SiO₂(101) (α-cristobalite, 4.9 single silanols/nm²), band of the O-H stretch of OH bonded to Hf and O (one mode per cell) at the reacting site after the step O-HfCl3* + H2O2 → O-HfCl2(OOH)* + HCl (earlier: HfCl4 binds at O-H and loses Cl as HCl), cell area 1.6 nm² by DFT (PBEsol) (remark: not checked against measurements; the product may have lower forms; rough, from few k-points) → integrated IR absorption intensity per cell, summed over both in-plane polarisations 10 km/mol